First-principles data

optB88-vdW//rev-vdW-DF2 gives CH3CHC(O)CCHCHC* + O* → CH3CC(O)CCHCHC* + OH* on Ir(111) (remark: the same calculation in rev-vdW-DF2 missed its lab check) an activation barrier from the separately adsorbed reactants of 1.35 eV. optB88-vdW//rev-vdW-DF2 gives CH3C(CH2)CHC(CH3)CH2O* + O* → CH3C(CH)CHC(CH3)CH2O* + OH* on Ru(0001) (remark: the same calculation in rev-vdW-DF2 missed its lab check) an activation barrier from the separately adsorbed reactants of 1.48 eV. rev-vdW-DF2 gives the reaction Rh(hfac)* + O* → Rh(CF3C(O)CC(CF3)O)* + OH* on Rh(211) (hfac: hexafluoroacetylacetonate) (remark: this method missed its lab check) an activation barrier from the separately adsorbed reactants of 1.99 eV. optB88-vdW//rev-vdW-DF2 predicts that NH3* + Cl* → NH2* + HCl* on Mo(110) (remark: the same calculation in rev-vdW-DF2 missed its lab check; probably too high; only an estimate, as no saddle converged) has an activation barrier from the separately adsorbed reactants of 1.79 eV.